[r2SCAN] rhodium metal [#225], unsupported 1.21-nm-thick nanosheet with (110) faces, made, 9 atomic layers thick, top surface covered by an ordered chlorine overlayer at 9.8 atoms nm⁻² (remark: magnetic here, unlike the bulk, perhaps spuriously; functionals differ widely on its moments): largest atomic magnetic moment = 0.76 μB, lowest atomic magnetic moment (negative if opposed to the largest) = -0.06 μB, net sum of the atomic magnetic moments (per 10-atom cell) = 1.11 μB
[r2SCAN] amorphous InGaZnO4 with a low mass density of 5.53 g cm⁻³, O atom (bonded to 1 In, 1 Ga and 2 Zn; 3.42 Å from the defect) at an O vacancy (charge +2; the missing O was bonded to 2 Ga and 1 Zn; nearest metals Ga at 1.8 Å, Zn at 2.0 Å, Ga at 2.1 Å, Ga at 3.3 Å and Ga at 3.7 Å) (remark: such values missed their lab check; a learned potential made the glass; the sign means little, as η is near 1): quadrupole coupling C_Q of ¹⁷O = 2.70 MHz, field-gradient asymmetry η = 0.97
[RPBE//rev-vdW-DF2] adsorbed CH3CCHC(CH2)O on Co/Si-terminated CoSi(100) (remark: the same calculation in rev-vdW-DF2 missed its lab check): formation energy (against CH4(g), H2O(g) and H2(g)) = 6.50 eV
[PBEsol on HSE06 geometries] α-aluminum oxide, vacancy–C defect pair (Va_Al–C_Al), charge +3, spin 5/2, about C1 symmetry, nucleus: Al with 6 O at 1.91 to 1.93 Å, part of the defect, 3.69 Å from the atom with the most spin: quadrupole coupling eQVzz/h of ²⁷Al = 3.15 MHz, net spin on the atom (in its Voronoi cell) = -0.001 electrons
[ωB97X-D3(BJ)] precursor complex in the gas-phase ligand metathesis of MoO2Cl2 with AlH3 giving MoH(O)2Cl and AlH2Cl, spin multiplicity 1: Al-Cl distance (bond that the reaction forms) = 4.08 Å, Al-Cl Mayer bond order (bond that the reaction forms) = 0.00
[rev-vdW-DF2] Ru(PF3) adsorbed on Ru(0001) precovered with 5.9 P per nm², 1.02 nm² cell (remark: the surface itself rearranges): shortest bond from adsorbate Ru to surface P = 2.34 Å, shortest bond from adsorbate Ru to surface Ru = 2.71 Å, Ru-P bond length within the adsorbate = 2.23 Å, longest F-P bond length within the adsorbate = 1.58 Å
[rev-vdW-DF2//r2SCAN+rVV10] MoO2Cl2(ads) on surface-fluorinated wurtzite-structure ZnO(10-10) with 11.9 F per 100 Å², coverage 0.75 per nm², reacted: split into MoO2Cl (on F, O and Zn) and Cl (on Zn), 1 Mo-Cl bond opened (remark: not checked against measurements; the surface is metastable, as it has a lower form; other products may be lower): reactive adsorption energy from the gas (negative if exothermic) = -1.02 eV
[RPBE//r2SCAN+rVV10] hydroxylated (101) surface of α-cristobalite SiO2, 4.9 OH nm⁻², all single silanols, reaction O-HfBr3* + H → O-HfBr2* + HBr (ligand's removal by a hydrogen atom; following O-H* + HfBr4 → O-HfBr3* + HBr; the grafted Hf is bonded to one O and one OH of the surface), periodic surface cell, 1.63 nm² (remark: not checked against measurements; a lower path may exist): activation barrier (from the adsorbed state) = 0.49 eV, transition-state energy (relative to the separated reactants) = 0.55 eV, reverse barrier (from the adsorbed products) = 0.21 eV, overall barrier (largest rise from any state to a later one, desorption included) = 0.55 eV
[transition-state theory on r2SCAN+rVV10] amorphous Ta2O5 with 4.7 OH per nm², reaction MoCl5 → MoCl4* + Cl* (with one of the surface's O pulled off it and onto the Mo in the product's settled form), 1.27 nm² cell, gas at 10 Pa (remark: this method missed its lab check on sticking probabilities; a higher saddle may lie on the way; an upper limit; no saddle was found; one patch of a glass that a learned potential made; other bonds change too; the slab has a lower form): log10 of the reaction probability per collision (250 °C) = 0.0
[HSE06] monoclinic hafnia [#14], vacant Hf site, μ_tot(q = -1) = 1 μB, μ_tot(q = -2) = 0 μB, q = -2 in a metastable atomic configuration (remark: one charge is never the lowest (negative U); one vibration describes it poorly; such values missed their lab check): Huang Rhys factor (charge -1, from the geometry of charge -2) = 78, effective phonon energy (charge -1, along the -1/-2 configuration coordinate) = 19 meV, Huang Rhys factor (charge -2, from the geometry of charge -1) = 60, effective phonon energy (charge -2, along the -1/-2 configuration coordinate) = 29 meV, emission width at 0 K (electron capture at charge -1) = 0.49 eV
[harmonic transition-state theory on optB88-vdW//rev-vdW-DF2] CH3CH* → CH3C* + H* on the Si-terminated NiSi2(111) surface (remark: the same calculation in rev-vdW-DF2 missed its lab check on barriers): log10 of the forward rate constant in s⁻¹ (200 °C) = -1.9, log10 of the forward rate constant in s⁻¹ (300 °C) = 0.7, log10 of the forward rate constant in s⁻¹ (400 °C) = 2.6, log10 of the backward rate constant in s⁻¹ (300 °C, per site at unit coverages) = 4.2
[r2SCAN+rVV10] pyridine adsorbed on chlorinated rutile TiO2(110), with 2.6 terminal Cl and 2.6 bridging Cl per nm², molecular adsorption, coverage 0.87 nm⁻² (remark: not checked against measurements; depends on the slab's thickness): adsorption energy (negative if bound) = -1.57 eV
[r2SCAN on HSE06 geometries] β-Si3N4 [P63/m], vacancy of N, charge -2, spin 1/2, on the N site with 3 Si at a mean 1.74 Å, about Cs symmetry, nucleus: N with 3 Si at 1.70 to 1.83 Å, 1.83 Å from the atom with the most spin: quadrupole coupling eQVzz/h of ¹⁴N = -2.39 MHz, net spin on the atom (in its Voronoi cell) = 0.063 electrons
[PBEsol] non-polar orthorhombic (Pbcn) HfO2 with Ca on 3.12% of the cation sites and compensating vacancies on 1.56% of the O sites, clamped to the polar phase's (001) plane at -2% biaxial strain, in its own lowest orientation, one quasi-random Hf31CaO63 cell (remark: not checked against measurements): shortest edge of the pseudocubic cell = 4.921 Å, middle edge of the pseudocubic cell = 5.128 Å, longest edge of the pseudocubic cell = 5.708 Å
[r2SCAN on r2SCAN+rVV10 geometries] Si(100)-(2×1):Cl with Cl–Si–Si–Cl dimers, surface Si atom (bonded to Cl and 2 Si, and to C of the adsorbate; 1.8 Å below the adsorbate-free surface's top heavy atom) beside reacted butanal (inserted into a surface Si-Si bond), θ = 0.85 nm⁻² (remark: other products may be lower): Bader charge of Si (ground state) = 1.38 e, Bader charge of Si (with the core hole, counting its charge) = 0.18 e
[r2SCAN] boundary of a (32-53) twin in WC (structure type WC) (remark: not checked against measurements): work of separation to the crystal's plain, relaxed faces = 4.90 J/m², work of cleaving the perfect crystal on the boundary's planes = 8.87 J/m²
[r2SCAN+rVV10] zinc- and titanium-codoped wurtzite Al0.67Sc0.33N, with 2.08% and 2.08% of cation sites occupied, respectively, zero stress, one Al30Sc16TiZnN48 special quasirandom structure (SQS): density = 3.463 g/cm³, effective polar phonon frequency (perpendicular to c) = 608 cm-1, effective polar phonon frequency (along c) = 480 cm-1
[harmonic transition-state theory on r2SCAN+rVV10//rev-vdW-DF2] the reaction Si(CH3)3(OH)* → Si(CH3)3* + OH* on Mo(110) (remark: the same calculation in rev-vdW-DF2 missed its lab check on barriers): log10 of the forward rate constant in s⁻¹ (200 °C) = 6.4, log10 of the forward rate constant in s⁻¹ (300 °C) = 7.1, log10 of the forward rate constant in s⁻¹ (400 °C) = 7.7, log10 of the backward rate constant in s⁻¹ (300 °C, per site at unit coverages) = 0.8, log10 of the reaction probability per collision from the gas (300 °C) = -0.2
[PBE0-D3(BJ)] gas-phase reaction SiH3Cl + H2O → SiH2Cl(OH) + H2 (remark: not checked against measurements; the barrier from the reactants' complex may be much higher): activation enthalpy at 298 K (one step, from separated reactants) = 118.7 kJ/mol, activation entropy at 298 K and 1 bar (one step, from separated reactants) = -138 J/(mol K)
[binary-encounter-Bethe (BEB) theory on Hartree-Fock orbitals with an ωB97M-V threshold] gaseous Nb(OEt)5, name: pentaethoxoniobium (remark: not checked against measurements; Hartree-Fock's electronic state may differ from DFT's): electron-impact ionization rate coefficient (Maxwellian electrons, kT = 2 eV) = 6e-16 m³/s, electron-impact ionization rate coefficient (Maxwellian electrons, kT = 3 eV) = 5.4e-15 m³/s, electron-impact ionization rate coefficient (Maxwellian electrons, kT = 5 eV) = 3.9e-14 m³/s, electron-impact ionization rate coefficient (Maxwellian electrons, kT = 10 eV) = 2.3e-13 m³/s
[r2SCAN+rVV10] bare (0001) face of cobalt, reaction Hf(NMe2)4 → Hf(NMe2)3* + NMe2* (Hf(NMe2)4 = tetrakis(dimethylamido)hafnium) at a full inhibitor layer of acetylacetone (enol) (bound by Hacac → C5H7O2* + ½ H2; 2.7 per nm²), less one molecule per cell,, simulation cell cross-section 1.47 nm² (remark: not checked against measurements; the inhibitors move aside, over an unknown barrier): reaction energy (from the separated reactants to the adsorbed products) = -0.81 eV
[r2SCAN] 4H-silicon carbide, O–O defect pair (O_i–O_C), polytype 4H, defect charge +2, C position with 4-fold Si coordination at 1.88-1.90 Å: Bader charge of Si (one atom 1.3 Å from the defect's centre) = 2.91 e, Bader charge of Si (one atom 2.2 Å from the defect's centre) = 2.64 e, Bader charge of Si (mean over 2 atoms 2.5 Å from the defect's centre) = 2.81 e, Bader charge of C (one atom 2.6 Å from the defect's centre) = -1.51 e, Bader charge of C (mean over 2 atoms 2.7 Å from the defect's centre) = -2.75 e, Bader charge of C (mean over 2 atoms 3.0 Å from the defect's centre) = -2.71 e
[r2SCAN] Ni3Si [Pm-3m], off-center N on Si's site (remark: not checked against measurements): formation energy relative to that of N's most stable site (extreme Ni-rich limit, where a native defect costs no energy) = 0.29 eV, formation energy relative to that of N's most stable site (extreme Si-rich limit, where a native defect costs no energy) = 1.86 eV, formation energy relative to that of N's most stable site (chemical potentials midway between their two extremes) = 1.07 eV
[HSE06 (partly with r2SCAN force constants) + T-matrix and Boltzmann transport] wurtzite aluminum nitride, Ni at an interstitial site, N_defect = 1E+20 cm-3, zero defect charge (remark: the same calculation in r2SCAN missed its lab check): lattice thermal conductivity at 300 K (perpendicular to c) = 152 W/(m K), lattice thermal conductivity at 300 K (along c) = 155 W/(m K)
[RPBE + dilute-defect thermodynamics] Al8Mo3 [#12], Al-on-Mo antisite defect, the Mo 4i position, monoclinic angle 101° (remark: not checked against measurements): effective formation energy at low temperature (stoichiometric crystal) = 1.72 eV
[HISS] N-doped amorphous In-Ga-O (one N_O, In:Ga = 1:2), O site, original bond lengths 1.84 Å (Ga), 2.11 Å (In), 2.19 Å (In) (remark: a learned potential made the glass; not checked against measurements, and a related check on crystals missed; one site in one model): reaction energy of filling the O vacancy (negative if favourable) (from ½N2, charge 0 when empty and -1 when filled, Fermi level at the conduction band minimum) = -0.66 eV, reaction energy of filling the O vacancy (negative if favourable) (from ½N2, charge +2 when empty and -1 when filled, Fermi level at the conduction band minimum) = -2.75 eV
[r2SCAN] amorphous oxide with a metal composition of In:Ga:Zn = 1:2:1, Zn atom (bonded to 4 O; 3.62 Å from the defect) at an O vacancy holding two H (charge +2; as one H on metal and a hydroxyl; the missing O was bonded to 1 In, 2 Ga and 1 Zn; nearest metals Ga at 1.7 Å, Ga at 2.2 Å, In at 2.4 Å, Zn at 2.5 Å and Zn at 3.6 Å) (remark: not checked against measurements; a learned potential made the glass; without the cell's charged background, about 0.2 eV higher per unit of positive charge; with the core hole its sign may differ): initial-state Zn 1s binding-energy shift (relative to its element's mean in the defect-free film) = 0.25 eV, initial-state Zn 1s binding-energy shift (relative to the same atom without the defect) = -0.07 eV
[LAK] YMgPd [#189], at the r2SCAN equilibrium geometry: product ρλ of resistivity and mean free path (constant mean free path, along a) = 25.7 ×10⁻¹⁶ Ω m², product ρλ of resistivity and mean free path (constant mean free path, along c) = 10.1 ×10⁻¹⁶ Ω m², product ρλ of resistivity and mean free path (constant mean free path, from the conductivity's mean over directions) = 17.0 ×10⁻¹⁶ Ω m²
[harmonic transition-state theory on RPBE//rev-vdW-DF2] reaction SiC* → C* + Si* on Si-terminated TaSi2(10-12) (remark: the saddle has no imaginary mode on a rigid slab; the surface itself rearranges): log10 of the forward rate constant in s⁻¹ (200 °C) = 0.3, log10 of the forward rate constant in s⁻¹ (300 °C) = 2.5, log10 of the forward rate constant in s⁻¹ (400 °C) = 4.1
[rev-vdW-DF2] CH3CHC(O)CHCHCHCH adsorbed on the Ni(111) surface (remark: close to its periodic image, so may depend on the cell's size): shortest bond from adsorbate C to surface Ni = 1.91 Å, shortest bond from adsorbate O to surface Ni = 1.93 Å, longest C-C bond length within the adsorbate = 1.50 Å, C-O bond length within the adsorbate = 1.32 Å
[r2SCAN] In-Zn-O in the amorphous phase (In:Zn at. ratio 1:2), O atom (bonded to 1 In and 3 Zn; 2.59 Å from the defect) at interstitial H (charge +1; as a hydroxyl; nearest metals Zn at 2.5 Å, Zn at 2.6 Å, In at 2.6 Å, In at 2.6 Å and Zn at 2.8 Å) (remark: not checked against measurements; a learned potential made the glass; without the cell's charged background, about 0.2 eV higher per unit of positive charge; with the core hole its sign may differ): initial-state O 1s binding-energy shift (relative to its element's mean in the defect-free film) = 0.02 eV, initial-state O 1s binding-energy shift (relative to the same atom without the defect) = 0.20 eV
[HSE06 ΔSCF on r2SCAN geometries] amorphous oxide with a metal composition of In:Ga:Zn = 4:2:3, In atom (with a share of the trapped electrons; neighbours O at 2.11, 2.13, 2.21 and 2.25 Å; nearest metal Zn at 2.74 Å; 2.8 Å from the defect) at interstitial H (charge -1; as a hydroxyl; nearest metals Zn at 2.3 Å, Ga at 2.5 Å, Zn at 2.6 Å, In at 2.8 Å and Zn at 2.9 Å) (remark: not checked against measurements; a learned potential made the glass; it may ionize in a larger cell; metals trap two of the electrons, and in HSE06 such forms are almost never as stable as charge +1; includes a lasting rearrangement of the glass; without the cell's charged background, about 0.2 eV higher per unit of positive charge): core-level In 3d binding-energy shift (relative to its element's mean in the defect-free film) = -1.13 eV